Simulation summary

According to r2SCAN+rVV10, a (011) slab of K2Na(CO3)(HCO3)·2H2O in Pnma, no. 62 (OH-terminated, with H beneath) has an outer atoms move out from slab middle (H) of 0.10 Å and an outer atoms move out from slab middle (O) of -0.29 Å. At the r2SCAN+U level, the (100) surface of MgFe2O4 in Cmcm (ending in MgFe2O4 over MgFe2O4) shows an outer atoms move out from slab middle (Mg) of -0.20 Å and an outer atoms move out from slab middle (Fe) of -0.11 Å. According to r2SCAN, a (130) slab of Hg5O4Cl2 in Ibam, no. 72 (Cl-terminated, with HgO2 beneath) has an outer atoms move out from slab middle (Cl) of -0.21 Å. According to r2SCAN, a (101) slab of nickel diantimonide in Pnnm, no. 58 (Sb-terminated, with Ni beneath) has an outer atoms move out from slab middle (Sb) of -0.17 Å. At the r2SCAN+U level, a (110) slab of barium nickel tungstate in Fm-3m, no. 225 (terminated by 2 O, with Ba2NiWO2 beneath) shows an outer atoms move out from slab middle (O) of -0.09 Å. According to r2SCAN, a (103) slab of DyCr2Si2 in I4/mmm, no. 139 (Cr-terminated, with Si beneath) has an outer atoms move out from slab middle (Cr) of -0.11 Å. At the r2SCAN level, a (112) slab of AgBiF4 in I41/amd, no. 141 (F-terminated, with F and AgBi beneath) shows an outer atoms move out from slab middle (F) of -0.13 Å. According to r2SCAN, a (101) slab of CuAu-type NbIr (NbIr-terminated, with NbIr beneath) has an outer atoms move out from slab middle (Nb) of 0.10 Å and an outer atoms move out from slab middle (Ir) of -0.16 Å. According to r2SCAN+rVV10, a (010) slab of Cu2CdSnTe3S in Cm, no. 8 (terminated by a half-occupied layer of Te, with Cu beneath) has an outer atoms move out from slab middle (Te) of 0.25 Å. At the r2SCAN level, a (010) slab of Ti2O(PO4)2 in P-1, no. 2 (terminated by a half-occupied layer of O, with P beneath) shows an outer atoms move out from slab middle (O) of 0.01 Å. According to r2SCAN, the (11-20) surface of Ca3CoRhO6 in R-3c (ending in 2 Ca over 2 O) has an outer atoms move out from slab middle (Ca) of -0.28 Å. According to r2SCAN, the (001) surface of EuBi2S4 in Pnma (ending in S over BiS) has an outer atoms move out from slab middle (S) of -0.18 Å. At the r2SCAN+U level, a (001) slab of NiSn(SO4)2 in C2/m, no. 12 (terminated by a half-occupied layer of Sn, with O beneath) shows an outer atoms move out from slab middle (Sn) of -0.44 Å. According to r2SCAN, the (111) surface of Cr3GaC in Pm-3m (ending in half a plane of C over Cr3Ga) has an outer atoms move out from slab middle (C) of -0.07 Å. According to r2SCAN, a (110) slab of PdAu4 in C2/m, no. 12 (Au-terminated, with Au and Pd beneath) has an outer atoms move out from slab middle (Au) of -0.18 Å. According to r2SCAN, the (110) surface of ScB4 in P4/mbm (ending in half a plane of Sc2B2 over B) has an outer atoms move out from slab middle (Sc) of -0.34 Å and an outer atoms move out from slab middle (B) of -0.79 Å.